formula & space group & system & functional & remark & Al-O bond length (most elongated bond of this type) under a tensile strain of 17.5% [Å] & Al-O bond length (most elongated bond of this type) under a tensile strain of 20% [Å] & Al-O bond length (most elongated bond of this type) under a tensile strain of 22.5% [Å] & Al-O bond length (most elongated bond of this type) under a tensile strain of 25% [Å] & Al-O bond length (most elongated bond of this type) under a tensile strain of 27.5% [Å] \\
\hline
cubic Al$_2$MgO$_4$ & Fd-3m & spinel, uniaxial-stress tension along [100] & r²SCAN & past the first instability in r2SCAN & 2.198 & 2.257 & 2.320 & 2.387 & 2.456 \\